1. CuScY [P4/nmm], V_{Cu} (q = 0), 24-site supercell: BLYP DOS within ~0.4 eV of EF 1.176 states/eV per atom
2. SrCu4As2 [P42/mnm], neutral Sr vacancy, 28-atom cell: hybrid DFT (HSE06) DOS within ~0.4 eV of EF 0.202 states/eV per atom
3. Ru2HfSi2 [I4/mmm], Ge_{Si}, 1/10 substitution: rev-vdW-DF2 DOS within ~0.4 eV of EF 0.400 states/eV per atom
4. Zn2AuY4Mg [R-3m]: HSEsol DOS within ~0.4 eV of EF 0.562 states/eV per atom
5. Zr5Te6 [P-3m1], Nb_{Zr} (site 1 of 4), 1/15 substitution: MS1 DOS within ~0.4 eV of EF 0.608 states/eV per atom
6. Al3CuTi4 [P3m1], Ga_{Al} (next to 9 Al and 3 Cu), 1/12 substitution: DFT (r2SCAN) DOS within ~0.4 eV of EF 0.810 states/eV per atom
7. W5Ge4Si6 [I4mm], Bi substituting for Ge (site 3 of 4), 25% Bi: optB86b-vdW DOS within ~0.4 eV of EF 0.408 states/eV per atom
8. Sc4InBiN2 [P-6m2], neutral In vacancy, 32-atom cell: r2SCAN+SOC DOS within ~0.4 eV of EF 0.509 states/eV per atom